Calculated properties

Crystal	Space group	Functional	Average distance from the Rb site to its 6 nearest neighbors [angstrom]
Rb6H4ClF	C2/m	HSE06	3.050
Rb₄HClBr₂	#10	PBEsol	3.299